Calculated properties

Formula, Symmetry, Case, Functional, Remark, ⁶⁹Ga nuclear quadrupole coupling eQV_zz/h [MHz], Site spin magnetisation (Voronoi-cell integration) [electrons]
β-gallium oxide, "C2/m, #12", "lithium-on-gallium substitution complexed with a sulfur-on-oxygen substitution, charge -1, spin 1/2, on the Ga site with 4 O at a mean 1.84 Å and the O site with 3 Ga at a mean 1.91 Å, about Cs symmetry, nucleus: Ga with 4 O at 1.83 to 1.87 Å, 3.29 Å from the atom with the most spin, mean of 2 alike", r2SCAN on HSE06 geometries, this charge is never the stable one, 17.1, 0.001